Simulation summary

AcZnAsO (P4/nmm), (101) surface, 11.3 Å film by PBEsol → electron affinity 1.91 eV
Sn4PtS3Se7 (Cm, No. 8), nanosheet, 1-layer slab by r²SCAN+rVV10 (remark: doubtful) → electron affinity 5.04 eV
MgGeN2 (magnesium germanium nitride) (I-42d, No. 122), (110) face, 8.3 Å thick film by LDA → electron affinity 3.64 eV
BaCuBSe3 (C2/m, No. 12), (001) face, 21.2 Å thick film by r2SCAN → electron affinity 3.36 eV
Zn4SSe2Te (R3m, No. 160), (11-20) face, 4.0 Å thick film by PBEsol → electron affinity 3.20 eV
RhPoBr (C2/m, No. 12), nanosheet, 2-layer by r²SCAN+D3(BJ) → electron affinity 4.06 eV
GeGaSbSe (P3m1, No. 156), nanosheet, 2-layer by r²SCAN+D3(BJ) (remark: doubtful) → electron affinity 4.29 eV
InGaSe3 (C2/m), sheet, 2 layers by HSE03 → electron affinity 4.95 eV